Calculated properties

r2SCAN+rVV10 run on KTl2I3 [Immm] finished: NN K–I separation = 3.48 angstrom, NN Tl–I separation = 3.48 angstrom
DFT (r2SCAN) run on IrPt2Sb6 [P-31m] finished: NN Pt–Sb separation = 2.65 angstrom, NN Ir–Sb separation = 2.68 angstrom
r2SCAN+rVV10 run on BaCeAg2Br8 [P-1] finished: NN Ag–Br separation = 2.60 angstrom, NN Ce–Br separation = 2.76 angstrom, NN Ba–Br separation = 3.19 angstrom
DFT (r2SCAN) run on CuSbOTe [Pbcm] finished: NN Sb–O separation = 2.10 angstrom, NN Cu–Te separation = 2.59 angstrom
r2SCAN+rVV10 run on Fr2AuAsCl6 [Fm-3m] finished: NN As–Cl separation = 2.52 angstrom, NN Au–Cl separation = 2.67 angstrom, NN Fr–Cl separation = 3.67 angstrom
DFT (r2SCAN) run on HfZrTiPd4As4 [Pm] finished: NN Pd–As separation = 2.45 angstrom, NN Zr–As separation = 2.65 angstrom, NN Ti–As separation = 2.69 angstrom, NN Hf–As separation = 2.71 angstrom
DFT (r2SCAN) run on PuO(AsO4) [C2/c] finished: NN As–O separation = 1.68 angstrom, NN Pu–O separation = 2.04 angstrom
DFT (r2SCAN) run on Fe3Au2 [I4/mmm] finished: nearest-neighbour Fe–Fe distance = 2.50 angstrom, NN Fe–Au separation = 2.68 angstrom
DFT (r2SCAN) run on Y6CoPt2 [P21/c] finished: NN Y–Co separation = 2.59 angstrom, NN Y–Pt separation = 2.82 angstrom
DFT (r2SCAN) run on Zr6PdGa [Pm-3] finished: nearest-neighbour Zr–Zr distance = 2.72 angstrom, NN Zr–Pd separation = 3.06 angstrom, NN Zr–Ga separation = 3.07 angstrom
r2SCAN+U run on KNiCl3 [P63cm] finished: NN Ni–Cl separation = 2.40 angstrom, NN K–Cl separation = 3.19 angstrom
r2SCAN+U run on K2NpHfO6 [Fm-3m] finished: NN Np–O separation = 2.07 angstrom, NN Hf–O separation = 2.08 angstrom, NN K–O separation = 2.94 angstrom
DFT (r2SCAN) run on MgCrRh2 [P4/mmm] finished: NN Cr–Rh separation = 2.59 angstrom, NN Mg–Rh separation = 2.70 angstrom
r2SCAN+rVV10 run on CdSb (cadmium monoantimonide) [Pbca] finished: NN Cd–Sb separation = 2.81 angstrom
DFT (r2SCAN) run on Zr2WPd [P4/mmm] finished: NN Zr–W separation = 2.86 angstrom, NN Zr–Pd separation = 2.92 angstrom
DFT (r2SCAN) run on Sc2CoIrGa4 [Amm2] finished: NN Co–Ga separation = 2.44 angstrom, NN Ir–Ga separation = 2.53 angstrom, NN Sc–Co separation = 2.67 angstrom, NN Sc–Ir separation = 2.72 angstrom
DFT (r2SCAN) run on LaMg3Si2 [C2/m] finished: NN Mg–Si separation = 2.59 angstrom, NN La–Si separation = 3.20 angstrom
DFT (r2SCAN) run on Ti6Nb2Bi [P21/m] finished: nearest-neighbour Ti–Ti distance = 2.72 angstrom, NN Ti–Nb separation = 2.75 angstrom, NN Ti–Bi separation = 2.91 angstrom
r2SCAN+rVV10 run on Sb3SeI7 [P3m1] finished: NN Sb–Se separation = 2.77 angstrom, NN Sb–I separation = 3.03 angstrom
r2SCAN+rVV10 run on Ba2NiPdSb2 [P-6m2] finished: NN Ni–Sb separation = 2.60 angstrom, NN Pd–Sb separation = 2.60 angstrom, NN Ba–Pd separation = 3.58 angstrom
DFT (r2SCAN) run on Sr2Mg3GaSn4 [P-4m2] finished: NN Mg–Sn separation = 2.76 angstrom, NN Ga–Sn separation = 2.87 angstrom, NN Sr–Mg separation = 3.68 angstrom
DFT (r2SCAN) run on K4Os2O9 [C2] finished: NN Os–O separation = 1.75 angstrom, NN K–O separation = 2.61 angstrom
r2SCAN+rVV10 run on SrLa3Sb3 [P213] finished: NN La–Sb separation = 3.22 angstrom, NN Sr–Sb separation = 3.27 angstrom
DFT (r2SCAN) run on ErFe4B [P6/mmm] finished: NN Fe–B separation = 2.10 angstrom, nearest-neighbour Fe–Fe distance = 2.48 angstrom, NN Er–B separation = 2.91 angstrom, NN Er–Fe separation = 2.91 angstrom
DFT (r2SCAN) run on FeNi5Al4 [P4/mmm] finished: NN Fe–Ni separation = 2.47 angstrom, NN Ni–Al separation = 2.48 angstrom
DFT (r2SCAN) run on Sr4Au2In5 [P2/m] finished: nearest-neighbour Au–Au distance = 2.92 angstrom, NN Au–In separation = 3.03 angstrom, nearest-neighbour In–In distance = 3.03 angstrom, NN Sr–Au separation = 3.19 angstrom
r2SCAN+rVV10 run on K2CeNpTe4 [P2/m] finished: NN Np–Te separation = 3.18 angstrom, NN Ce–Te separation = 3.20 angstrom, NN K–Te separation = 3.50 angstrom
DFT (r2SCAN) run on CaZnSi [Pnma] finished: NN Zn–Si separation = 2.53 angstrom, NN Ca–Zn separation = 3.00 angstrom
r2SCAN+U run on Mn6O7F5 [P1] finished: NN Mn–O separation = 1.79 angstrom, NN Mn–F separation = 1.93 angstrom
DFT (r2SCAN) run on RbV2O6H [C2/c] finished: NN O–H separation = 1.19 angstrom, NN V–O separation = 1.60 angstrom, NN Rb–O separation = 2.79 angstrom
DFT (r2SCAN) run on Y4Cu2AgAl [R-3m] finished: NN Y–Cu separation = 2.99 angstrom, NN Y–Ag separation = 3.06 angstrom, NN Y–Al separation = 3.08 angstrom
DFT (r2SCAN) run on Fe3Rh12Al [P4/mmm] finished: NN Fe–Rh separation = 2.65 angstrom, nearest-neighbour Rh–Rh distance = 2.67 angstrom, NN Rh–Al separation = 2.68 angstrom